DFT results

Within DFT (r2SCAN), the (100) surface plane of Nb₃C (Pmmn) is found to have a surface energy γ of 2.48 J m⁻².

Within r2SCANh, of the electrons alone, at long wavelengths, Sr₂Si(CN₂)₄ (I4̄2m) is found to have an optical anisotropy Δn of 0.362 and an optical index n of 1.745.